First-principles data

bare (100) face of MgO, surface Mg atom (bonded to 5 O, and to O of the adsorbate; 0.1 Å above the adsorbate-free surface's top heavy atom; one of 4 alike) beside intact adsorbed Ti(OiPr)4, 0.57 nm⁻² coverage by PBEsol ΔSCF on r2SCAN+rVV10 geometries (remark: its lab check passed, but had no case like this; its calibration, in a metal, may not carry over) → Mg 2p3/2 binding energy (referenced to the vacuum level of the adsorbate-free surface, calibrated to one measured line) 53.60 eV